- Nb5 W2 (#139), neutral vacancy on the W sublattice, simulation box of 35 atoms: r²SCAN maximum atomic displacement in the host lattice 0.075 angstrom
- Au2 Cu8 Ge1(110) surface (#12), d_slab = 9.6 Å: GGA-PBEsol vacuum work function 4.70 eV
- Ga1 Ru1 Sr2 (#160): HSE density of electronic states g(E) within roughly 0.4 eV on either side of the Fermi level 0.575 states/eV per atom
- monoclinic tantalum ditelluride (#12), Te-site P (site 2 of 3), 1/18 substitution: r²SCAN+D3(BJ) (remark: doubtful: the cells may differ in a second way, such as a distortion that only some of them made, so their differences needn't come from the stated change) lattice parameter a 15.09 angstrom, b-axis length 3.625 angstrom, lattice parameter c 9.410 angstrom, atomic volume change ΔΩ/Ω_0 0.301 %
- NiTl2OsO6 (Fm-3m), Ga substituting for Ni, 1 in 4: r²SCAN (remark: not the ground state; doubtful: the moment doesn't fit the electron count, so bands are partly filled on this k-mesh) net μ_spin per cell 7.219 μ_B, maximum site-projected spin moment 1.754 μ_B
- Ag2 Co5 Ni1 (#8): HSE density of electronic states g(E) within roughly 0.4 eV on either side of the Fermi level 0.321 states/eV per atom, spin polarisation of the electronic states near the Fermi level -37.76 %, maximum site-projected spin moment 2.135 μ_B
- Co1 Cu1 Pt1(110) surface (#99), d_slab = 5.7 Å: HSE vacuum work function 4.84 eV
- Hf1 N5 Nb4(100) surface (#87), d_slab = 3.5 Å: r²SCAN surface energy per unit area 1.73 J/m^2